r2SCAN+rVV10 run on Ni2SbTe2 (space group P63/mmc), neutral hydrogen at an interstitial site, 30-atom supercell finished: density of states N(E) averaged over approximately EF ± 0.4 eV = 0.467 states/eV per atom